Calculations on RaBaH4 (space group Pmc21) with rev-vdW-DF2 yield a net magnetic moment μ of 0.00 μ_B/atom.
Calculations on Si: silicon with 2 C added and 4 Si removed, in charge state −2, structure 40d60c with PBEsol yield an energy relative to the starting structure of -0.65 eV.
Calculations on CsGdO2 (space group R-3m) with r2SCAN meta-GGA yield a formation energy of -2.81 eV/atom.
With r²SCAN+rVV10, we obtain for Pb3Mg4TiO12 (space group P1) a D_calc of 6.93 g/cm^3, a formation energy ΔE_cp relative to the most competing phases of 26 meV/atom and an atomization energy per atom of 4.97 eV/atom.